{"formula": "neutral hydrolysis of the Zr–N bond of Zr(OH)3-NHZr(OH)3 (a model cluster for the oxidized zirconium nitride surface) in water", "case": "hydrolysis in pure water, 3 additional explicit water molecules", "xc": "ωB97M-V/SMD//B3LYP-D4", "remark": "this method missed its lab check; rough, as its top isn't a saddle; the metal has fewer neighbors than in many solids, so may react far more easily than its film; the metal may hold too few waters; ωB97M-V's barriers on metals are below measured ones; forms with a further bridge, which can be much lower, were left out", "contribution of the gas-phase electronic energy to Δ‡G at T = 25 °C [kJ mol⁻¹]": 51.3, "implicit solvation term in ΔG‡ (25 °C) [kJ mol⁻¹]": 9.2, "zero-point component ΔE_ZPE of the Gibbs activation energy at 25 °C [kJ mol⁻¹]": -12.0, "thermal enthalpy contribution to ΔG‡ at 25 °C [kJ mol⁻¹]": 2.7, "−TΔS‡ at 25 °C [kJ mol⁻¹]": -7.2}
{"formula": "the gas-phase reaction B(OtBu)3 → B(OH)(OtBu)2 + Me2C=CH2", "xc": "CCSD(T)//PBE0-D3(BJ)", "remark": "not checked against measurements", "enthalpy of activation, ΔH‡, at T = 298 K for one step [kJ mol⁻¹]": 249.3}
{"formula": "SiCl4 adsorbed on hydroxylated monoclinic HfO2(-111), with 2.3 terminal OH and 2.3 bridging OH per nm²", "case": "coverage 0.76 per nm², reacted: split into SiCl3 (on Hf and O) and Cl (on Hf), 1 Si-Cl bond opened", "xc": "r²SCAN+rVV10", "remark": "not checked against measurements; other products may be lower", "reaction energy for chemisorption from the gas, with reaction at the surface (negative = exothermic) [eV]": -2.70}
{"formula": "the gas-phase protolysis TaI5 + N2H4 → Ta(NH2NH)I4 + HI", "xc": "PW6B95-D3(BJ)//ωB97X-D3(BJ)", "remark": "the same calculation in ωB97M-V missed its lab check on activation energies", "enthalpy of the singlet transition state for step 2 of 2 relative to the separated reactants at 298 K [kJ mol⁻¹]": -44.8}
{"formula": "aqueous cleavage of the Si-Si bond of Si(OSiH3)2(SiH3)-SiH3 (a cluster model of silicon under its native oxide) by F⁻", "case": "3 added explicit waters, c(etchant) = 1 mol/L, along the associative path", "xc": "PBE0-D3(BJ)/SMD//B3LYP-D4", "remark": "this method missed its lab check; no saddle was found, so a constrained structure stands in for it", "Gibbs energy of activation Δ‡G for TS1 measured from the isolated reactants (formation of the Si-F bond, 25 °C) [kJ mol⁻¹]": 73.9}
{"formula": "gaseous Co(CO)(NO)(OH2)", "case": "name: aqua(carbonyl)(nitrosyl)cobalt", "xc": "ωB97X-D3(BJ)", "vibrational zero-point energy [eV]": 1.077, "lowest harmonic wavenumber ν̃_min [cm^-1]": 56, "largest harmonic wavenumber [cm^-1]": 3942}
{"formula": "the reaction CH3CH(CH3)CH3* → CH3CH(CH2)CH3* + H* on Al-terminated γ-TiAl(110)", "xc": "rev-vdW-DF2", "remark": "this method missed its lab check", "barrier height from the adsorbed reactant to the transition state [eV]": 1.55, "apparent activation barrier, referenced to the gas-phase reactant [eV]": 1.22}
{"formula": "aqueous cleavage of the As-O bond of As(OH)2-OAs(OH)2 (a cluster model of the native oxide of a III-V compound of As) by OH⁻", "case": "3 further explicit waters, etchant at 1 mol/L, a second alternative to the lowest path found, dissociative path", "xc": "LC-ωPBE-D3(BJ)/SMD//B3LYP-D4", "remark": "this method missed its lab check; rough, as a constrained structure stands in for a saddle", "activation free energy at 25 °C (largest rise from the reactants or any earlier minimum) [kJ mol⁻¹]": 71.2}
{"formula": "amorphous In-Ga-Zn-O (In:Ga:Zn = 2:1:2)", "case": "O atom (bonded to 1 In and 3 Zn; 3.97 Å from the defect) at interstitial H (charge -1; as H on metal; nearest metals Zn at 1.5 Å, Zn at 1.9 Å, Zn at 2.3 Å, In at 2.7 Å and Zn at 3.3 Å)", "xc": "DFT-r2SCAN", "remark": "such values missed their lab check; a learned potential made the glass; usually not the lowest form at this charge; includes a lasting rearrangement of the glass", "NQCC C_Q for ¹⁷O [MHz]": 2.35, "ηQ": 0.61}
{"formula": "amorphous InGaZnO4", "case": "O atom (neighbours Ga at 1.89 Å (which has 4 O), Zn at 2.00 Å (4 O), Zn at 2.12 Å (4 O), Zn at 2.13 Å (4 O); 2.41 Å from the defect) at an O vacancy (charge 0; the missing O was bonded to 1 In and 3 Zn; nearest metals In at 1.5 Å, Zn at 2.0 Å, Zn at 2.1 Å, Zn at 2.2 Å and Ga at 3.9 Å)", "xc": "DFT-r2SCAN", "remark": "not checked against measurements; a learned potential made the glass; with the core hole its sign may differ", "initial-state O 1s core-level binding energy shift relative to the O average in the defect-free film [eV]": 0.91, "initial-state O 1s core-level binding energy shift relative to the same atom in the defect-free structure [eV]": 0.85}
{"formula": "zinc(II) oxide", "sg": "P63mc", "case": "hexagonal wurtzite, shear plane (0001), shear direction [1-100], cell otherwise free to deform", "xc": "DFT-r2SCAN", "linear-elastic shear modulus [GPa]": 39}
{"formula": "free-standing monolayer 2H-MoTe2 with a vacancy on the Mo site and an adjacent adsorbed H atom", "xc": "r²SCAN+rVV10", "most stable charge state for EF at midgap [e]": 0.00}